First-principles data

Experiment gives Al2O3 (amorphous) an electron affinity of 3 eV.
Q: What does DFT (r2SCAN) give for the (010) surface of Al2O3 (aluminum oxide) (C2/c) (5.7 Å thick)?
A: The electron affinity is 3.23 eV.

Task: estimate the r2SCAN+SOC result for the (100) surface of InGaS2 (C2/c) (11.7 Å film).
Answer: electron affinity 5.06 eV

Q: What does DFT-PBEsol give for the (010) surface of BiTaO4 (bismuth tantalate) (Cm) (3.9 Å thick)?
A: The electron affinity is 3.52 eV.

Task: estimate the hybrid DFT (HSE06) result for a (101) film of LaOBr (about 14 Å thick, with Bi for the outermost La).
Answer: electron affinity 2.73 eV

Task: estimate the v2-sregTM result for the (100) Br2Cl4Cs2Te surface (I4/mmm) (7.5 Å thick).
Answer: electron affinity 3.58 eV

Task: estimate the r2SCAN+D3(BJ) result for a freestanding sheet of BiBr6Rh (C2) (1 monolayer).
Answer: electron affinity 4.81 eV

Experiment gives BaTiO3 (phase not stated) an electron affinity of 3.82 eV (conduction band minimum relative to vacuum).
Task: estimate the HISS+SOC result for the (001) surface of BaTiO3 (BTO) (C2/c) (11.9 Å thick).
Answer: electron affinity 1.07 eV

Task: estimate the TASK result for the (001) surface of AgNO3 (P21212) (20.4 Å film).
Answer: electron affinity 3.55 eV

Q: What does DFT-PBEsol give for the (100) F4KMoNaO2 surface (P4/nmm) (12.0 Å thick) (remark: doubtful: the cells may differ in a second way, such as a distortion that only some of them made, so their differences needn't come from the stated change)?
A: The electron affinity is 4.09 eV.

Task: estimate the DFT-PBEsol result for the (11-20) surface of InGa2AlP4 (P3m1) (7.8 Å film).
Answer: electron affinity 3.92 eV

Task: estimate the r2SCAN+D3(BJ) result for a freestanding sheet of CaHI (calcium hydride iodide) (P4/nmm) (1 monolayer).
Answer: electron affinity 2.47 eV

Q: What does DFT-PBEsol give for a freestanding sheet of TiS3 (titanium trisulfide)?
A: The electron affinity is 5.16 eV.

Q: What does DFT (LDA) give for a freestanding sheet of FIrS (P3m1) (2 monolayers) (remark: doubtful)?
A: The electron affinity is 4.04 eV.

Task: estimate the rVV10 result for a sheet of Pt2S3Se (Cm) (1 layer) (remark: doubtful).
Answer: electron affinity 4.97 eV

Task: estimate the hybrid DFT (HSE06) result for the (11-20) surface of MgCd3STe3 (P3m1) (8.9 Å film).
Answer: electron affinity 3.40 eV

Task: estimate the DFT-PBEsol result for the (110) surface of half-Heusler ZrPdGe (F-43m) (4.3 Å film).
Answer: electron affinity 3.85 eV

Task: estimate the hybrid DFT (HSE06) result for the (11-20) AgOSeY surface (R-3m) (3.9 Å thick).
Answer: electron affinity 3.49 eV

Task: estimate the HLE17 result for the (100) AsAuO3 surface (C2/m) (7.3 Å thick).
Answer: electron affinity 7.20 eV

Task: estimate the TASK result for a slab cut parallel to the (100) plane of BeTe3Zn2 (≈8-Å-thick layer, film plane {110} in the underlying cubic frame).
Answer: electron affinity 2.40 eV

Task: estimate the DFT (r2SCAN) result for the (010) ordered In0.5Al0.5P0.25Sb0.75 surface (Cm) (6.6 Å thick).
Answer: electron affinity 4.63 eV

Q: What does hybrid DFT (HSE06) give for the (11-20) ordered ScP0.5As0.5 surface (P63/mmc) (3.8 Å thick) (remark: doubtful: this k-mesh is coarse for a metal)?
A: The electron affinity is 4.27 eV.

Task: estimate the rev-vdW-DF2 result for the (11-20) ordered In0.75Ga0.25As surface (P3m1) (4.2 Å thick).
Answer: electron affinity 3.74 eV

Q: What does DFT-PBEsol give for the (110) CaF6He2Zr surface (Fm-3m) (6.0 Å thick)?
A: The electron affinity is 2.26 eV.

Q: What does BLYP give for the (111) surface of Tl2ReCl6 (Fm-3m) (5.6 Å film) (remark: not the ground state)?
A: The electron affinity is 4.38 eV.

Q: What does MS0 give for the (100) ordered CdSn0.5Ge0.5P2 surface (I-4) (14.5 Å thick)?
A: The electron affinity is 3.97 eV.

Q: What does DFT-PBEsol give for a slab cut parallel to the (001) plane of LuVO4 (lutetium orthovanadate) (ca. 8 Å thick, in the ordered crystal's own setting)?
A: The electron affinity is 4.93 eV.

Q: What does revTPSS give for the (100) BLiMgN2 surface (I-4m2) (3.8 Å thick)?
A: The electron affinity is 1.92 eV.

Q: What does hybrid DFT (HSE06) give for the (11-20) AuBrCa2O2 surface (R-3m) (9.4 Å thick)?
A: The electron affinity is 1.63 eV.

Task: estimate the N12 result for the (11-20) AgBa2LiP2 surface (P-6m2) (4.4 Å thick).
Answer: electron affinity 1.63 eV

Task: estimate the r2SCAN+D3(BJ) result for the (11-20) surface of BaCdOS (P63mc) (6.3 Å film).
Answer: electron affinity 2.34 eV

Task: estimate the hybrid DFT (HSE06) result for the (001) surface of CsGaBr4 (cesium tetrabromogallate) (Pnma) (10.0 Å thick).
Answer: electron affinity 3.03 eV

Task: estimate the hybrid DFT (HSE06) result for the (10-10) Br6IrNaRb2 surface (P-3m1) (6.4 Å thick).
Answer: electron affinity 2.48 eV